Computed values

EAM (force field) gives TaCoNi in Imma a Hill-averaged shear modulus GH of 70.88 GPa, an isotropic Young's modulus in the Voigt–Reuss–Hill (VRH) scheme of 188.3 GPa, a maximum zone-centre phonon frequency ω_max of the modelled cell of 420.4 cm-1, a Poisson's ratio (Hill) of 0.328, an isotropic aggregate VP of 4.641 km/s and a transverse sound velocity vt of the polycrystalline aggregate of 2.347 km/s.

GGA-PBEsol gives KB2SbO6 in R-3 a Hill-averaged shear modulus GH of 36.08 GPa, an isotropic Young's modulus in the Voigt–Reuss–Hill (VRH) scheme of 90.32 GPa, an elastic constant C11 of 184.5 GPa, an elastic constant C12 of 34.39 GPa and an elastic constant C13 of 33.98 GPa.

MACE-MPA-0+D3(BJ) (machine-learned potential) predicts that Zn2HfO4 in C2/m has a Hill-averaged shear modulus GH of 44.99 GPa, an isotropic Young's modulus in the Voigt–Reuss–Hill (VRH) scheme of 117.5 GPa, a Poisson's ratio (Hill) of 0.305, an isotropic aggregate VP of 4.810 km/s, a transverse sound velocity vt of the polycrystalline aggregate of 2.547 km/s and a θD^el of 362.6 K.

PET-OMat-S (machine-learned potential) gives Mg3TaPd4 in P4/mmm a Hill-averaged shear modulus GH of 42.88 GPa, an isotropic Young's modulus in the Voigt–Reuss–Hill (VRH) scheme of 113.5 GPa, an elastic constant C11 of 153.9 GPa, an elastic constant C12 of 67.00 GPa, an elastic constant C13 of 98.01 GPa and an elastic constant C33 of 134.7 GPa.

GFN1-xTB (tight binding) gives Ga6ScAlO12 in R-3 a Hill-averaged shear modulus GH of 28.50 GPa, an isotropic Young's modulus in the Voigt–Reuss–Hill (VRH) scheme of 79.68 GPa, an elastic constant C11 of 161.5 GPa, an elastic constant C12 of 105.6 GPa, an elastic constant C13 of 110.4 GPa and an elastic constant C33 of 207.4 GPa.

PET-MAD-S 1.6 (machine-learned potential) predicts that CsLuTeSe in R3m has a Hill-averaged shear modulus GH of 22.97 GPa, an isotropic Young's modulus in the Voigt–Reuss–Hill (VRH) scheme of 56.30 GPa, an elastic constant C11 of 60.32 GPa, an elastic constant C12 of 17.78 GPa, an elastic constant C13 of 16.07 GPa and an elastic constant C33 of 91.76 GPa.

N12 predicts that Cs2SiCl5I in I4mm has a Hill-averaged shear modulus GH of 4.80 GPa, an isotropic Young's modulus in the Voigt–Reuss–Hill (VRH) scheme of 11.89 GPa, an elastic constant C11 of 16.93 GPa, an elastic constant C12 of 4.39 GPa and an elastic constant C13 of 4.07 GPa.

GGA-PBEsol predicts that In3GaS4Te2 in P1 has a Hill-averaged shear modulus GH of 11.35 GPa, an isotropic Young's modulus in the Voigt–Reuss–Hill (VRH) scheme of 28.79 GPa, a maximum zone-centre phonon frequency ω_max of the modelled cell of 368.3 cm-1, a formation energy referenced to the Cc phases of Ga2S2Te and In2S2Te of 3.719 meV atom⁻¹, a Poisson's ratio (Hill) of 0.268 and an isotropic aggregate VP of 2.786 km/s.

GGA-PBEsol predicts that BaTiP2O8 in P-3m1 has a Hill-averaged shear modulus GH of 42.25 GPa, an isotropic Young's modulus in the Voigt–Reuss–Hill (VRH) scheme of 107.4 GPa, an elastic constant C11 of 183.0 GPa, an elastic constant C12 of 105.0 GPa and an elastic constant C13 of 32.61 GPa.

PET-OMAD-S (machine-learned potential) predicts that indium(III) phosphate (InPO4) in I41/amd has a Hill-averaged shear modulus GH of 62.33 GPa, an isotropic Young's modulus in the Voigt–Reuss–Hill (VRH) scheme of 164.1 GPa, an elastic constant C11 of 236.1 GPa, an elastic constant C12 of 41.32 GPa, an elastic constant C13 of 125.6 GPa and an elastic constant C33 of 384.4 GPa.

PET-OMat-S (machine-learned potential) predicts that HfPt2Ag in P4/mmm has a Hill-averaged shear modulus GH of 59.74 GPa, an isotropic Young's modulus in the Voigt–Reuss–Hill (VRH) scheme of 160.7 GPa, an elastic constant C11 of 224.0 GPa, an elastic constant C12 of 187.6 GPa, an elastic constant C13 of 103.5 GPa and an elastic constant C33 of 322.2 GPa.

PET-OMat-S (machine-learned potential) gives LaAu4 in I4/mmm a Hill-averaged shear modulus GH of 13.24 GPa, an isotropic Young's modulus in the Voigt–Reuss–Hill (VRH) scheme of 37.96 GPa, an elastic constant C11 of 128.1 GPa, an elastic constant C12 of 89.32 GPa, an elastic constant C13 of 74.42 GPa and an elastic constant C33 of 127.1 GPa.

GGA-PBEsol predicts that Y3SnSb4 in Pm-3m (remark: doubtful) has a Hill-averaged shear modulus GH of 27.86 GPa, an isotropic Young's modulus in the Voigt–Reuss–Hill (VRH) scheme of 72.64 GPa, a Poisson's ratio (Hill) of 0.304, an isotropic aggregate VP of 3.981 km/s, a transverse sound velocity vt of the polycrystalline aggregate of 2.113 km/s and a θD^el of 228.8 K.

PET-OMAD-S (machine-learned potential) predicts that SrZnInGe2 in Imm2 has a Hill-averaged shear modulus GH of 17.94 GPa, an isotropic Young's modulus in the Voigt–Reuss–Hill (VRH) scheme of 48.29 GPa, a Poisson's ratio (Hill) of 0.346, an isotropic aggregate VP of 3.538 km/s, a transverse sound velocity vt of the polycrystalline aggregate of 1.715 km/s and a θD^el of 203.3 K.

SevenNet-0 (machine-learned potential) predicts that Y2ZnTiO6 in R-3 has a Hill-averaged shear modulus GH of 45.85 GPa, an isotropic Young's modulus in the Voigt–Reuss–Hill (VRH) scheme of 121.8 GPa, an elastic constant C11 of 246.3 GPa, an elastic constant C12 of 146.2 GPa, an elastic constant C13 of 56.16 GPa and an elastic constant C33 of 141.2 GPa.

PET-OMat-S+D3(BJ) (machine-learned potential) gives SrSiN2 in I-42d a Hill-averaged shear modulus GH of 74.57 GPa, an isotropic Young's modulus in the Voigt–Reuss–Hill (VRH) scheme of 189.4 GPa, an elastic constant C11 of 306.3 GPa, an elastic constant C12 of 61.56 GPa, an elastic constant C13 of 105.2 GPa and an elastic constant C33 of 142.0 GPa.

GGA-PBEsol predicts that HgSb2S4 in C2/m has a Hill-averaged shear modulus GH of 13.15 GPa, an isotropic Young's modulus in the Voigt–Reuss–Hill (VRH) scheme of 34.26 GPa, a Poisson's ratio (Hill) of 0.303, an isotropic aggregate VP of 2.879 km/s and a transverse sound velocity vt of the polycrystalline aggregate of 1.530 km/s.

PET-OMAD-S (machine-learned potential) gives Ta2Nb3V in R-3m a Hill-averaged shear modulus GH of 34.02 GPa, an isotropic Young's modulus in the Voigt–Reuss–Hill (VRH) scheme of 95.68 GPa, a maximum zone-centre phonon frequency ω_max of the modelled cell of 334.3 cm-1, a formation energy referenced to the Fd-3m phases of TaV2 and TaNb2 of 31.47 meV atom⁻¹, a Poisson's ratio (Hill) of 0.406 and an isotropic aggregate VP of 4.402 km/s.

PET-MAD-S 1.6 (machine-learned potential) gives LuZrCu2Ga2 in P-6m2 a Hill-averaged shear modulus GH of 54.96 GPa, an isotropic Young's modulus in the Voigt–Reuss–Hill (VRH) scheme of 139.1 GPa, an elastic constant C11 of 175.9 GPa, an elastic constant C12 of 78.25 GPa, an elastic constant C13 of 59.60 GPa and an elastic constant C33 of 148.8 GPa.

MACE-MPA-0 (machine-learned potential) predicts that NaYSSe in R3m has a Hill-averaged shear modulus GH of 24.16 GPa, an isotropic Young's modulus in the Voigt–Reuss–Hill (VRH) scheme of 59.72 GPa, an elastic constant C11 of 89.01 GPa, an elastic constant C12 of 23.15 GPa, an elastic constant C13 of 17.28 GPa and an elastic constant C33 of 55.98 GPa.

PET-OMat-S (machine-learned potential) predicts that NbZr4TiN6 in P4mm has a Hill-averaged shear modulus GH of 123.8 GPa, an isotropic Young's modulus in the Voigt–Reuss–Hill (VRH) scheme of 317.8 GPa, an elastic constant C11 of 413.6 GPa, an elastic constant C12 of 212.7 GPa, an elastic constant C13 of 121.8 GPa and an elastic constant C33 of 456.3 GPa.

PET-OMat-S (machine-learned potential) predicts that La2Ge2Te in R-3m has a Hill-averaged shear modulus GH of 15.46 GPa, an isotropic Young's modulus in the Voigt–Reuss–Hill (VRH) scheme of 42.30 GPa, an elastic constant C11 of 73.78 GPa, an elastic constant C12 of 49.13 GPa, an elastic constant C13 of 36.63 GPa and an elastic constant C33 of 86.94 GPa.

PET-MAD-S 1.6 (machine-learned potential) gives In3GaTeSeS2 in Pm a Hill-averaged shear modulus GH of 16.34 GPa, an isotropic Young's modulus in the Voigt–Reuss–Hill (VRH) scheme of 40.02 GPa, a maximum zone-centre phonon frequency ω_max of the modelled cell of 329.6 cm-1, a formation energy referenced to the Pm phases of In3GaTeS3 and In3GaTeSe3 of -4.162 meV atom⁻¹, a Poisson's ratio (Hill) of 0.225 and an isotropic aggregate VP of 2.945 km/s.

GGA-PBEsol gives MgBi2HfO6 in R3 a Hill-averaged shear modulus GH of 45.75 GPa, an isotropic Young's modulus in the Voigt–Reuss–Hill (VRH) scheme of 119.4 GPa, an elastic constant C11 of 199.7 GPa, an elastic constant C12 of 109.0 GPa and an elastic constant C13 of 50.05 GPa.